DFT results

crystal & space group & case & theory & remark & result \\
\hline
Sc$_3$Te$_2$Se & P$\bar{3}$m1 & - & rev-vdW-DF2 & - & density of states within about 0.2 eV of the Fermi level 0.785 states/eV per atom \\
TaNi$_2$Si$_2$ & I4/mmm & - & GGA-PBEsol & - & density of states within about 0.2 eV of the Fermi level 0.480 states/eV per atom; shear modulus (Hill average) 83.19 GPa; Young's modulus (Hill average) 221.4 GPa; elastic constant C11 282.2 GPa; elastic constant C12 187.8 GPa; elastic constant C13 171.8 GPa \\
MgYPd$_4$ & F$\bar{4}$3m & - & HSE & - & density of states within about 0.2 eV of the Fermi level 0.328 states/eV per atom; shear modulus (Hill average) 46.79 GPa; Young's modulus (Hill average) 124.7 GPa; elastic constant C11 172.0 GPa; elastic constant C12 99.56 GPa; elastic constant C44 55.52 GPa \\
Ti$_2$ZnGe$_3$ & Amm2 & biaxially strained by -1% in the (100) plane & HSE12s & - & density of states within about 0.2 eV of the Fermi level 0.361 states/eV per atom; energy relative to the unstrained cell 2.234 meV/atom; mean in-plane stress, positive in tension -2.352 GPa \\
RuAl$_3$ & Pm$\bar{3}$n & - & GGA-PBEsol & - & density of states within about 0.2 eV of the Fermi level 0.365 states/eV per atom \\
Ag$_2$Se & Cmcm & - & LDA & - & density of states within about 0.2 eV of the Fermi level 0.169 states/eV per atom \\
rutile-type RuO$_2$ & - & biaxially strained by +3% in the (110) plane & LDA & - & density of states within about 0.2 eV of the Fermi level 0.625 states/eV per atom; energy relative to the unstrained cell 38.72 meV/atom; mean in-plane stress, positive in tension 19.65 GPa \\
YAu$_2$Ge$_2$ & I4/mmm & - & r2SCAN+SOC & - & density of states within about 0.2 eV of the Fermi level 0.249 states/eV per atom \\
CoGe2 & C2/m & - & LAK & - & density of states within about 0.2 eV of the Fermi level 0.441 states/eV per atom \\
NiCu6Zn & P4/mmm & - & optB88-vdW & - & density of states within about 0.2 eV of the Fermi level 0.341 states/eV per atom \\
NbVW$_2$ & Fm$\bar{3}$m & - & rev-vdW-DF2 & - & density of states within about 0.2 eV of the Fermi level 0.728 states/eV per atom; mean Fermi velocity 6.311 10⁵ m/s \\
CoNiGe$_2$ & Pmc2$_1$ & - & r²SCAN & - & density of states within about 0.2 eV of the Fermi level 0.284 states/eV per atom \\
LaPd$_4$Zn & F$\bar{4}$3m & - & r2SCAN+D3(BJ) & - & density of states within about 0.2 eV of the Fermi level 0.381 states/eV per atom \\
AuAgIn$_3$Sn & Pmm2 & under an applied pressure of 3 GPa & GGA-PBEsol & - & density of states within about 0.2 eV of the Fermi level 0.356 states/eV per atom \\
Mg5PdIn & P4/mmm & - & GGA-PBEsol & - & density of states within about 0.2 eV of the Fermi level 0.336 states/eV per atom \\
Y$_4$NiCu$_3$ & P4/mmm & keeping the Sc$_4$NiCu$_3$ lattice & r2SCAN+rVV10 & - & density of states within about 0.2 eV of the Fermi level 0.562 states/eV per atom \\
AuPd & P$\bar{6}$m2 & - & r²SCAN & - & density of states within about 0.2 eV of the Fermi level 0.582 states/eV per atom; mean Fermi velocity 5.523 10⁵ m/s; Drude plasma energy (mean over directions) 5.832 eV; Drude plasma energy (in the basal plane) 6.195 eV; Drude plasma energy (along c) 5.026 eV; resistivity times mean free path, ρλ (mean over directions) 9.475 10⁻¹⁶ Ω m² \\
Au$_2$In$_2$Sb & P$\bar{3}$m1 & - & r²SCAN & doubtful & density of states within about 0.2 eV of the Fermi level 0.362 states/eV per atom \\
BaMgAlSn$_2$ & I$\bar{4}$m2 & - & r²SCAN & - & density of states within about 0.2 eV of the Fermi level 0.387 states/eV per atom \\
YMgAl & Imma & keeping the CaMgAl lattice & MS2 & - & density of states within about 0.2 eV of the Fermi level 0.809 states/eV per atom \\
NbRh$_2$Al & P4/mmm & keeping the MoRh$_2$Al lattice & HSE & - & density of states within about 0.2 eV of the Fermi level 0.391 states/eV per atom; mean Fermi velocity 7.678 10⁵ m/s \\
Hf$_4$Mo & R$\bar{3}$m & - & r²SCAN & - & density of states within about 0.2 eV of the Fermi level 0.780 states/eV per atom; Drude plasma energy (mean over directions) 3.714 eV; Drude plasma energy (in the basal plane) 3.725 eV; Drude plasma energy (along c) 3.692 eV; resistivity times mean free path, ρλ (mean over directions) 15.06 10⁻¹⁶ Ω m²; resistivity times mean free path, ρλ (in the basal plane) 14.27 10⁻¹⁶ Ω m² \\
gamma-MoC & - & biaxially strained by +2% in the (0001) plane & AM05 & - & density of states within about 0.2 eV of the Fermi level 0.221 states/eV per atom; mean Fermi velocity 5.671 10⁵ m/s; energy relative to the unstrained cell 18.88 meV/atom; mean in-plane stress, positive in tension 14.91 GPa \\
Ru$_2$AlSi & Fm$\bar{3}$m & +1% uniaxial deformation along [110], cell otherwise fixed & r2SCAN+rVV10 & - & density of states within about 0.2 eV of the Fermi level 0.396 states/eV per atom; mean Fermi velocity 6.584 10⁵ m/s \\